Calculated properties

Ba2LaO6Sb (C2/m), Bi atom occupying a Sb lattice site, 1 out of 4 by PET-OMat-S (machine-learned potential) -> ΔE_sub 2.5 eV
Co7Ti2, thin film exposing the (001) face, ca. 12 Å thick, outermost cobalt exchanged for iridium by PBEsol -> D(E) averaged from about 0.2 eV below to about 0.2 eV above EF 1.366 states/eV per atom, spin polarisation near the Fermi level -20.11 %, largest on-site spin moment 1.315 Bohr magnetons
F7SrTa(010) (P21/m), d_slab = 7.2 Å by r2SCAN+rVV10+SOC -> theoretical bandgap 6.5 eV
Cu2HfSe4Tl2 (C2/m), neutral Tl vacancy, 27-atom supercell by r2SCAN -> average outward movement of the atoms coordinating the defect site -0.034 Å, maximum host-atom displacement 0.238 Å
CrN2 (P63/mmc), neutral N vacancy, 54-atom supercell by PBEsol (remark: doubtful: the moment doesn't fit the electron count, so bands are partly filled on this k-mesh) -> theoretical energy gap between occupied and unoccupied states 0.000 eV
L10 PtV by HSE06 (remark: doubtful: it includes the strain energy of another functional's geometry) -> formation energy -0.7 eV atom⁻¹
GeNb4Se8 (P-1), neutral Nb vacancy (site 1 of 2), 26-atom supercell by r2SCAN+rVV10 -> average outward movement of the atoms coordinating the defect site 0.063 Å, maximum host-atom displacement 0.713 Å
GaTiZn(11-20) (P-6m2), d_slab = 16.7 Å by HSEsol -> D(E) averaged from about 0.2 eV below to about 0.2 eV above EF 0.359 states/eV per atom
KMnF3, (100) film, about 9 Å thick by r2SCAN (remark: not the ground state) -> total magnetic moment per atom 1.0 μB per atom
TiNiGe (P-62m), Zn substituting for Ni, 16.7% Zn by TASK (remark: doubtful: the average over energy may be far from the value at the Fermi level itself, and can even change the other way) -> D(E) averaged from about 0.4 eV below to about 0.4 eV above EF 0.582 states/eV per atom
NaCl-type SbU(001), d_slab = 9.1 Å by LDA -> D(E) averaged from about 0.2 eV below to about 0.2 eV above EF 4.606 states/eV per atom, spin polarisation near the Fermi level 88.56 %, largest on-site spin moment 2.240 Bohr magnetons
C2CaMn2 (Fddd) by PBEsol -> formation energy -0.2 eV atom⁻¹
CaMg2Rh (Pnma) by PBEsol -> lowest ω_opt(Γ) (< 0 if imaginary) 77.56 cm^-1
Co8ScZr3 (R3m), Ti atom occupying a Sc lattice site, 1 out of 4 by PBEsol -> D(E) averaged from about 0.4 eV below to about 0.4 eV above EF 1.256 states/eV per atom
Ge2Hf2Pt (C2/m), Fe atom occupying a Pt lattice site, Fe doping level: 16.7% by r2SCAN -> a 9.972 Å, unit cell dimension b 4.014 Å, lattice parameter c 9.816 Å, mean distance between the dopant and its 9 nearest neighbours 2.621 Å, volume change per atom -1.119 %
Mo4NbTi (Cmmm) by r2SCAN+SOC (remark: doubtful: it includes the strain energy of another functional's geometry) -> formation energy -0.1 eV atom⁻¹
TiVGe (I4/mmm), neutral Ti-on-Ge antisite, 30-atom cell, from the pure elements by r2SCAN-L (remark: doubtful: it includes the strain energy of another functional's geometry) -> defect formation enthalpy ΔHf 3.4 eV
BiSb3S2Se2Te2 (Pm) by r2SCAN-L (remark: doubtful: it includes the strain energy of another functional's geometry) -> formation energy -0.2 eV atom⁻¹
TaCo2NiSi5, (11-20) film, about 8 Å thick (on the ordered crystal's own axes) by HSE06 -> theoretical bandgap 0.0 eV
Sr2NiCu3Si2 (P3m1), (11-20) surface, 4.1 Å film by r2SCAN+rVV10 -> vacuum work function 3.4 eV
Al2Ge2O7(001) (C2/c), d_slab = 9.1 Å by SCAN (remark: doubtful: it includes the strain energy of another functional's geometry) -> surface energy 1.4 J m-2
GaIrMgNi (F-43m), Pd atom occupying a Ni lattice site, 1 out of 8 by r2SCAN -> ΔE_sub -0.7 eV
TaCoNi2 (I-4m2) by r2SCAN -> mean atomic volume 12 Å^3/atom
CoPTe(100) (Pmn21), d_slab = 9.0 Å by PET-OMat-S (machine-learned potential) -> surface energy 0.9 J m-2
KLi2Sb2Sc (C2/m) by HSE06 -> theoretical bandgap 0.8 eV
CrNaSe2 (P-3m1), neutral Na vacancy, 36-atom supercell by r2SCAN+rVV10 (remark: doubtful: the moment doesn't fit the electron count, so bands are partly filled on this k-mesh) -> net spin magnetic moment per cell 26.14 Bohr magnetons, largest on-site spin moment 3.072 Bohr magnetons
Ba2Au4GaGe3 (P-4m2), neutral H interstitial, 30-atom cell, from the pure elements by r2SCAN -> defect formation enthalpy ΔHf 0.2 eV
Hf2AlC MAX phase (P63/mmc), (10-10) surface, 8.4 Å film by HSE06 -> vacuum work function 3.9 eV
NiRuSc2 (Fm-3m) by r2SCAN+SOC -> D(E) averaged from about 0.4 eV below to about 0.4 eV above EF 0.418 states/eV per atom
NiSe, thin film exposing the (110) face, ca. 9 Å thick, outermost selenium exchanged for sulfur by HSE12s -> vacuum work function 5.1 eV
CaCo9Mg2 (C2/m), Zn atom occupying a Mg lattice site, 1 out of 6 by MACE-MPA-0 (machine-learned potential) -> ΔE_sub 0.4 eV
Ta3WC3 (R3m), neutral Ta vacancy (site 2 of 3), 28-atom cell by OFR2 -> D(E) averaged from about 0.4 eV below to about 0.4 eV above EF 0.374 states/eV per atom